Calculated properties

## KAuS2 (P4/mbm)
HSEsol results
volume: 24 Å³/atom

## Na2AgPbF8 (P4)
r2SCAN meta-GGA results
volume: 13 Å³/atom

## W2Mn7B6 (P-42_1m)
r2SCAN meta-GGA results
volume: 10 Å³/atom

## MgIr3Pt2Zn4 (P4/mmm)
r2SCAN meta-GGA results
volume: 14 Å³/atom

## Rb2SiBr6 (Fm-3m)
r2SCAN+rVV10 results
volume: 30 Å³/atom

## MgBeH3F7 (P3)
r2SCAN+rVV10 results
volume: 10 Å³/atom

## Sr24P13N35 (Cm)
HSE06 hybrid DFT results
volume: 15 Å³/atom

## LiTi2Cl6 (C2)
r2SCAN+U+rVV10 results
volume: 22 Å³/atom